According to PBEsol, a neutral vacancy on the nitrogen sublattice ($\mathrm{V_{N}}$) (next to 3 Al and 1 In) in scandium indium aluminum nitride (ScInAl$_{2}$N$_{4}$) [P3m1] (32-atom supercell) (remark: doubtful) has a computed widest gap in the density of states around E$_{F}$ of 1.471 eV.

According to MACE-MPA-0 (machine-learned potential), a (110)-oriented surface of thallium copper zirconium selenide (TlCuZrSe$_{3}$) [Cmcm] (t$_{film}$ = 3.7 Å) has a surface energy of 0.54 J m-2.

According to HSE06+D3, ordered SnS$_{0.4}$Se$_{1.6}$ [C2/m] has a volume of 26.1 Å3/atom.

At the PET-OMAD-S (machine-learned potential) level, C1 N4 Sc5 [I4/m] shows a lowest zone-center optical phonon frequency (negative if imaginary) of 245.1 cm^-1.

According to GAM, a (11-20) film of Rb3HCl2 (about 9 Å thick ({110} on the underlying cubic axes), with Tl for the outermost Rb) has an E$_{vac}$ − E$_{CBM}$ of 1.37 eV.

At the r2SCAN level, tantalum(0001) surface [P6$_{3}$/mmc] (t$_{film}$ = 5.0 Å) shows a work function Φ of 3.35 eV. As measured, Ta (Im-3m) has a work function of 4.13 eV (mean of literature values).

At the HISS+SOC level, a (110)-oriented surface of Mg-Hf-Zr-Zn compound MgHfZrZn [P4mm] (t$_{film}$ = 6.5 Å) (remark: doubtful: it includes the strain energy of another functional's geometry) shows a surface energy of 1.63 J m-2.

At the PBEsol level, manganese chromium aluminum boride (MnCr$_{3}$Al$_{4}$B$_{4}$) [Cm] shows an average distance from Mn to its 6 nearest neighbors of 2.115 Å and an average distance from Cr to its 6 nearest neighbors of 2.124 Å.

At the LDA level, the (100) surface of Pu2Ni2Sn [P4/mbm] (10.5 Å film) (remark: not the ground state; doubtful: it includes the strain energy of another functional's geometry) shows a surface energy of 1.63 J m-2.

According to PBEsol+DMFT, silicon on the aluminum site ($\mathrm{Si_{Al}}$) in Co-Cu-Al compound Co$_{2}$Cu$_{2}$Al [R$\bar{3}$m] (substitution level 1/7) has a max. long-lived d moment (PM state) of 0.363 Bohr magnetons and a maximum equal-time d-shell moment of 1.448 Bohr magnetons.

According to r2SCAN, Sr substituting for Ba (site 2 of 2) in Ba3ScZr2O9 [P-3m1] (1 in 6) has a ΔE$_{sub}$ of 0.25 eV.

According to PBEsol, W substituting for V in Ta2VMoC2 [P3m1] (1 in 4) has a ΔE$_{sub}$ of 0.45 eV.

At the HSE06 level, a 2D form of Mg1 P1 Se3 shows a ΔE$_{f}$ of -0.72 eV per atom.

At the PBEsol level, Ba2 Br2 Hg1 O2(010) surface [C2/m] (t$_{film}$ = 4.2 Å) shows an E$_{vac}$ − E$_{CBM}$ of 2.39 eV.

According to r2SCAN+SOC, tungsten on the scandium site ($\mathrm{W_{Sc}}$) in Sc-Ag-Zn compound ScAg$_{3}$Zn$_{2}$ [P6$_{3}$/mmc] (substitution level 1/6) (remark: doubtful: it includes the strain energy of another functional's geometry) has a ΔE$_{sub}$ of 3.58 eV.

At the PET-OMat-S (machine-learned potential) level, Al3 Co1 Cu2 Sc2 Zr1 [Amm2] shows a volume of 16.5 Å3/atom.

At the LDA level, a (100)-oriented surface of Ir-Co-Zn compound Ir$_{2}$CoZn [I$\bar{4}$m2] (t$_{film}$ = 3.7 Å) shows a work function Φ of 4.14 eV.

At the PBEsol+DMFT level, L12 trinickel aluminide shows a max. long-lived d moment (PM state) of 0.154 Bohr magnetons and a maximum equal-time d-shell moment of 0.999 Bohr magnetons.

According to PBEsol, lead on the antimony site ($\mathrm{Pb_{Sb}}$) in zirconium iron antimonide (Zr$_{5}$FeSb$_{3}$) [P6$_{3}$/mcm] (substitution level 1/12) (remark: doubtful: the cell may not be fully relaxed) has a total magnetization of the cell of 3.258 Bohr magnetons and a highest spin moment of any atom of 1.154 Bohr magnetons.

At the MACE-MPA-0 (machine-learned potential) level, the (110) surface of TiVRuSn [F-43m] (6.7 Å film) shows a surface energy of 1.76 J m-2.

At the r2SCAN level, a (110)-oriented surface of Nb-W compound NbW$_{3}$ [Fm$\bar{3}$m] (t$_{film}$ = 9.0 Å) shows an average nearest-neighbor distance ⟨d$_{NN}$⟩ of 2.692 Å, a slab thickness between the outermost nuclei of 6.868 Å and a separation of the closest pair of atoms of 2.665 Å.

According to TM, a (100)-oriented surface of Sr-Mg-Hf-Pt compound SrMgHfPt$_{2}$ [I$\bar{4}$m2] (t$_{film}$ = 8.7 Å) has a work function Φ of 3.41 eV.

At the HSE06 level, monoclinic indium niobate(010) surface (t$_{film}$ = 11.6 Å) shows a computed lowest direct bandgap of 4.906 eV.

At the HSE12 level, the Cr-Co compound Cr$_{2}$Co [I4/mmm] shows a mean density of states in a window of roughly ±0.2 eV centred on E$_{F}$ of 0.322 states/eV per atom and an average Fermi velocity of 6.588 10⁵ m/s.

According to r2SCAN+D3(BJ)-ATM, a (001)-oriented surface of Sc-Ta-Ga compound ScTaGa [P4/nmm] (t$_{film}$ = 14.9 Å) has a work function Φ of 3.57 eV.

According to r2SCAN, In1 Sb1 Te2 [P4/mmm] has an a-axis lattice constant of 4.453 Å and a lattice constant c of 6.239 Å.

According to HSE06, the (101) surface of Cu2SiSe4 [I-42m] (4.7 Å film) has a computed band-gap energy of 0.00 eV.

At the r2SCAN level, Li2CuAgO4 [Pmm2] (remark: doubtful: the cell and its end members may not have kept one structure) shows an enthalpy of mixing ΔH$_{mix}$ from the Pmmm end members Cu$_{3}$AgO$_{4}$ and Li$_{3}$AgO$_{4}$ of -59.96 meV per atom.

At the r2SCAN level, Ag2 Mg1 Si1 Te4 [I$\bar{4}$2m] shows an a-axis lattice constant of 6.314 Å and a lattice constant c of 12.56 Å.

According to r2SCAN, BaNb4O6 [P4/mmm] has an a-axis lattice constant of 4.192 Å and a lattice constant c of 8.215 Å. In the lab, BaNb4O6 (P4/mmm) shows a = 4.182, c = 8.213 Å (X-ray diffraction).

According to HSE06, a (100)-oriented surface of Au-Ag-In compound AuAg$_{2}$In [I$\bar{4}$m2] (t$_{film}$ = 4.2 Å) has a computed band-gap energy of 0.00 eV.

At the HSE06 level, MnFe8 [I4/mmm] shows a mean density of states in a window of roughly ±0.2 eV centred on E$_{F}$ of 0.473 states/eV per atom, a spin polarisation near the Fermi level of -60.44 % and a highest spin moment of any atom of 3.459 Bohr magnetons.